With r2SCAN with HSE06 band edges, we obtain for Ge vacancy in BeGeAs2 (I-42d) (remark: further charges may be stable) a unpaired electrons (charge +1) of 1, a unpaired electrons (charge 0) of 0.00 and a unpaired electrons (charge -3) of 1.

Calculations on a missing K atom in KAuI₄O₁₂ (C2, monoclinic) with r2SCAN with HSE06 band edges (remark: further charges may be stable) yield a unpaired electrons (charge 0) of 1 and a unpaired electrons (charge -1) of 0.00.

With r2SCAN+rVV10 with HSE06 band edges, we obtain for a vanadium substitutional on Pd in Pd₃P₂S₈ (P3̄m1, trigonal) a unpaired electrons (charge +1) of 2, a unpaired electrons (charge 0) of 3 and a unpaired electrons (charge -1) of 4.

With r2SCAN with HSE06 band edges, we obtain for a Sr-on-Zr antisite in Zr₃Sr₂O₈ (C2/m, monoclinic) (Wyckoff position 4h (0, 0.26, 0.5)) a unpaired electrons (charge +3) of 1, a unpaired electrons (charge +2) of 0.00, a unpaired electrons (charge -1) of 1 and a unpaired electrons (charge -2) of 0.00.

With r2SCAN with HSE06 band edges, we obtain for a missing N atom in Ga₂InN₃ (Cmc2₁, orthorhombic) (site 4a: 0 0.19 0.59) a unpaired electrons (charge +3) of 0.00, a unpaired electrons (charge +2) of 1 and a unpaired electrons (charge +1) of 0.00.

With r2SCAN with HSE06 band edges, we obtain for a missing O atom in monoclinic NbAlO₄ (Wyck. 4i, x/a = 0.14, y/b = 0, z/c = 0.03) (remark: further charges may be stable) a unpaired electrons (charge +2) of 0.00, a unpaired electrons (charge +1) of 1, a unpaired electrons (charge 0) of 0.00 and a unpaired electrons (charge -1) of 1.

With r2SCAN with HSE06 band edges, we obtain for a Eu substitutional on Mg in MgSeO₃ (Pnma, orthorhombic) (remark: further charges may be stable) a unpaired electrons (charge +1) of 6, a unpaired electrons (charge 0) of 7 and a unpaired electrons (charge -2) of 7.

Calculations on interstitial O in TiSiO4 (F-43m) with r2SCAN with HSE06 band edges yield a unpaired electrons (charge +1) of 1, a unpaired electrons (charge 0) of 0.00, a unpaired electrons (charge -1) of 1 and a unpaired electrons (charge -2) of 0.00.